InGaZnO$_4$ in the amorphous state, O atom (bonded to 3 In; 3.03 Å from the defect) at an O vacancy holding one H (charge +1; as H on metal; the missing O was bonded to 2 Ga and 1 Zn; nearest metals Ga at 1.8 Å, Zn at 2.0 Å, Ga at 2.8 Å, In at 2.9 Å and In at 3.4 Å) by HSE06 on r2SCAN geometries (remark: such values missed their lab check; a learned potential made the glass; includes a lasting rearrangement of the glass) -> ¹⁷O C_Q 6.30 MHz